Simulation summary

At the r2SCAN meta-GGA level, BiSn$_{4}$Au$_{3}$Sr$_{2}$ [P$\bar{4}$m2, no. 115] shows a mean Bader atomic volume of strontium of 21.6 Å3, a mean Bader atomic volume of gold of 30.1 Å3, a mean Bader atomic volume of tin of 26.7 Å3 and a mean Bader atomic volume of bismuth of 31.4 Å3.
According to r2SCAN+rVV10, HgGeSb$_{2}$ [I$\bar{4}$2d, no. 122] has a solar energy absorption of an opaque layer of 53 %, a luminous transmittance of a 10 nm thick film of 28 %, a spectral extent of optical hyperbolicity of 0.00 eV and an average interband dielectric loss factor ε″ over the 800–2500 nm band of 19.
According to HSE06 hybrid DFT, CrLuSr$_{3}$O$_{6}$ [R$\bar{3}$c, no. 167] has a theoretical band gap E$_{g}$ of 4.79 eV.
According to r2SCAN+U+rVV10, rhombohedral Ag1 Cl8 Fe2 Tl1 [R3̄, No. 148] has a conduction-band effective mass parallel to the ab plane of 13 m_0 and an electron mass parallel to the c-axis of 49 m_0.
At the r2SCAN meta-GGA level, ZrTi5Co4 [P4/mmm] shows a small-sphere absorption in water over the 400–700 nm range of 9.7 μm²/μm³ and a small-sphere absorption in water over the 700–1350 nm range of 5.6 μm²/μm³.
At the r2SCAN meta-GGA level, Sr2Ag16In [R3m] shows an In-site V$_{zz}$ of -2.34 ×10²¹ V/m², a (V$_{xx}$ − V$_{yy}$)/V$_{zz}$ at the In site of 0.00, a magnitude of the In quadrupole coupling constant of 43.6 MHz and a highest In NQR frequency of 7.27 MHz.
At the r2SCAN+rVV10 level, CuGdSrTeSe$_{2}$ [Cmcm, no. 63] shows an E_above_hull of 23 meV atom⁻¹, a cohesive energy of 4.68 eV/atom, a calculated density of 6.11 g cm⁻³ and a ΔE$_{f}$ with SOC of -1.635 eV/atom.
At the r2SCAN+rVV10 level, Ta$_{7}$S$_{12}$ [C2/m, no. 12] shows a theoretical band gap in the presence of spin-orbit coupling of 0.00 eV.